| Crystal | Case | Functional | Remark | Result |
|---|---|---|---|---|
| free-standing (010) slab of nonpolar orthorhombic (Pbcn) ZrO2 with 8 cation layers | indexed on a 5.0 × 5.6 × 5.2 Å cell, bare | r2SCAN+rVV10 | not checked against measurements; the Pbcn crystal isn't quite a minimum; the film left that phase as it relaxed, and what it became depends on the search | surface excess energy per unit area relative to the parent crystal, averaged over both sides 1.289 J/m²; total energy relative to the bulk m-phase (P21/c) 404.6 meV per cation; unsigned vacuum potential jump ΔV_vac between opposite faces 0.00 eV |
| free-standing HfO2 slab (parent phase: tetragonal P42/nmc, orientation: (001), cation layers: 2) | indexed on a 3.6 × 3.6 × 5.2 Å cell, with 2 H2O taken up on each face per 25 Å² cell | one-shot HSE06 on r2SCAN+rVV10 orbitals and geometries | not checked against measurements; the film left that phase as it relaxed, and what it became depends on the search | slab energy in excess of the bulk crystal and free H2O at 0 K, divided by the total area of both surfaces -0.075 J/m²; energy above the monoclinic bulk (space group P21/c), with H2O referenced to the free molecule at 0 K 96.1 meV per cation |
| freestanding Hf0.5Zr0.5O2 membrane with (001) faces and 6 cation layers, derived from the polar oIII polymorph (Pca2_1) | polar axis c, Hf and Zr in alternate planes, with 1 × (O²⁻ added on the positive face and O²⁻ taken off on the negative face) per 26 Å² cell, faces named by its polarization as cut | LDA on r2SCAN+rVV10 geometries | not checked against measurements; the film left that phase as it relaxed, and what it became depends on the search | surface excess energy per unit area relative to the parent crystal, averaged over both sides 1.731 J/m²; total energy relative to the bulk m-phase (P21/c) 520.1 meV per cation; vacuum level step across the film (positive-polarization side minus negative-polarization side) 0.00 eV |